Within LDA+U, titanium vanadium oxide (TiVO<sub>4</sub>) (Pnc2) is found to have a net moment of 0.2 μB/atom.
Within GFN1-xTB (tight binding), TiSi<sub>3</sub>C<sub>4</sub> (Pmm2) is found to have a volume of 12 Å³/atom.